When a neutral Zn vacancy in MgZnO2 (space group P3m1) (36-atom cell) is calculated with GGA-PBEsol, the net spin magnetisation per cell is 2 μ_B and the maximum spin magnetic moment on a single atom is 0.253 μ_B.

When a neutral Sc vacancy in ScInN2 (space group R-3m) (under +2% of biaxial strain in the (0001) plane ({111} on the underlying cubic axes), 28-atom cell) is calculated with GGA-PBEsol (remark: doubtful: the moment doesn't fit the electron count, so bands are partly filled on this k-mesh), the net spin magnetisation per cell is 0.849 μ_B and the maximum spin magnetic moment on a single atom is 0.055 μ_B.

We ran PBEsol0 on Li substituting for Mg (site 3 of 5) in Mg7ZnO8 (space group P2/m) (14.3% Li) and found that its net spin magnetisation per cell is 1 μ_B and its maximum spin magnetic moment on a single atom is 0.207 μ_B.

We ran GGA-PBE on a neutral Eu vacancy in EuY2Se4 (space group I-42d) (28-atom cell) and found that its net spin magnetisation per cell is 19 μ_B and its maximum spin magnetic moment on a single atom is 6.541 μ_B.

We ran GGA-PBEsol on a neutral Si vacancy (site 2 of 2) in ordered Sn0.25Ge0.25Si0.5O2 (space group Cmm2, #35) (supercell size: 24 atoms) (remark: doubtful: the moment doesn't fit the electron count, so bands are partly filled on this k-mesh) and found that its net spin magnetisation per cell is 3.876 μ_B and its maximum spin magnetic moment on a single atom is 0.473 μ_B.

When Pt substituting for Li (site 2 of 3) in layered Li2MnO3 (space group C2/m) (1 in 12) is calculated with revPBE, the net spin magnetisation per cell is 0.995 μ_B and the maximum spin magnetic moment on a single atom is 3.070 μ_B.

When neutral Sb on the Te site (next to 4 Bi and 2 Sb) in a sheet of BiSbTe3 (supercell size: 20 atoms) is calculated with GGA-PBEsol (remark: doubtful), the net spin magnetisation per cell is 0.308 μ_B and the maximum spin magnetic moment on a single atom is 0.030 μ_B.

When a neutral P vacancy in ordered InAs0.25P0.75 (space group P-43m, #215) (supercell size: 32 atoms) is calculated with PBEsol+D3 (remark: doubtful: the moment doesn't fit the electron count, so bands are partly filled on this k-mesh), the net spin magnetisation per cell is 0.779 μ_B and the maximum spin magnetic moment on a single atom is 0.029 μ_B.

We ran r²SCAN+rVV10 on substitutional F on the O site (site 5 of 6) in CaFe2Si4O12 (space group C2, #5) (1/24 substitution) (remark: not the ground state) and found that its net spin magnetisation per cell is 19 μ_B and its maximum spin magnetic moment on a single atom is 3.876 μ_B.

When substitutional Cl on the Se site (next to 3 In) in ordered In0.75Ga0.25Se0.5S0.5 (space group R3m, #160) (1/8 substitution) is calculated with PBE+D3(BJ) (remark: doubtful: the moment doesn't fit the electron count, so bands are partly filled on this k-mesh), the net spin magnetisation per cell is 0.708 μ_B and the maximum spin magnetic moment on a single atom is 0.073 μ_B.

We ran GGA-PBEsol on substitutional S on the Cl site (site 1 of 3) in K6Cl5Br (space group C2/m, #12) (20% S substitution) and found that its net spin magnetisation per cell is 1 μ_B.

We ran GGA-PBEsol on a neutral Na vacancy (11-fold site) in hexagonal trisodium bismuthide (space group P63/mmc, #194) (supercell size: 24 atoms) (remark: doubtful) and found that its net spin magnetisation per cell is 0.307 μ_B and its maximum spin magnetic moment on a single atom is 0.020 μ_B.

When a neutral Se vacancy (site 6 of 6) in ordered W0.5Mo0.5Se1.5Te0.5 (space group P3m1, #156) (supercell size: 36 atoms) is calculated with PBE+D3(BJ) (remark: doubtful), the net spin magnetisation per cell is 0.120 μ_B and the maximum spin magnetic moment on a single atom is 0.032 μ_B.

When a neutral W vacancy in tungstic oxide (space group Cmcm, #63) (supercell size: 32 atoms) is calculated with SCAN (remark: doubtful: the moment doesn't fit the electron count, so bands are partly filled on this k-mesh), the net spin magnetisation per cell is 1.333 μ_B and the maximum spin magnetic moment on a single atom is 0.765 μ_B.

When a neutral As vacancy (site 6 of 6) in InAl5As6 (space group P1, #1) (supercell size: 24 atoms) is calculated with GGA-PBEsol (remark: doubtful), the net spin magnetisation per cell is 0.218 μ_B and the maximum spin magnetic moment on a single atom is 0.022 μ_B.

When substitutional C on the N site (site 1 of 2) in boron nitride (space group P-6m2, #187) (4.17% C substitution) is calculated with r²SCAN+rVV10, the net spin magnetisation per cell is 1 μ_B and the maximum spin magnetic moment on a single atom is 0.311 μ_B.

When substitutional N on the O site (site 3 of 6) in La3YO6 (space group P3m1, #156) (1/18 substitution) is calculated with LDA, the net spin magnetisation per cell is 1 μ_B.

We ran LDA on Bi substituting for Te (site 2 of 2) in In4Te2SeS (space group P3m1) (under -3% of biaxial strain in the (0001) plane, 12.5% Bi) (remark: doubtful: the moment doesn't fit the electron count, so bands are partly filled on this k-mesh) and found that its net spin magnetisation per cell is 0.667 μ_B and its maximum spin magnetic moment on a single atom is 0.265 μ_B.

We ran LDA on P substituting for O (site 1 of 3) in a sheet of MoO3 (8.33% P) and found that its net spin magnetisation per cell is 1 μ_B and its maximum spin magnetic moment on a single atom is 0.695 μ_B.

We ran r²SCAN+D3(BJ) on Fe substituting for Zn in ZnIn2S4 (space group P63mc) (1 in 6) (remark: doubtful: the moment doesn't fit the electron count, so bands are partly filled on this k-mesh) and found that its net spin magnetisation per cell is 4.131 μ_B and its maximum spin magnetic moment on a single atom is 3.454 μ_B.

We ran vdW-DF-cx on a neutral Cu interstitial in W3MoS8 (space group P-6m2) (48-atom cell) (remark: doubtful) and found that its net spin magnetisation per cell is 0.001 μ_B and its maximum spin magnetic moment on a single atom is 0.000 μ_B.

When a neutral Ga vacancy in a sheet of gallium(II) selenide (supercell size: 32 atoms) is calculated with GGA-PBEsol (remark: doubtful), the net spin magnetisation per cell is 0.484 μ_B and the maximum spin magnetic moment on a single atom is 0.045 μ_B.

When Pb substituting for In in InGaSe2 (space group P-6m2) (1 in 8) is calculated with revPBE (remark: doubtful: the moment doesn't fit the electron count, so bands are partly filled on this k-mesh), the net spin magnetisation per cell is 0.650 μ_B and the maximum spin magnetic moment on a single atom is 0.107 μ_B.

We ran GGA-PBE on substitutional S on the Cl site (next to 2 Ti) in a sheet of ZnTiO2Cl2 (1/8 substitution) and found that its net spin magnetisation per cell is 1 μ_B and its maximum spin magnetic moment on a single atom is 0.512 μ_B.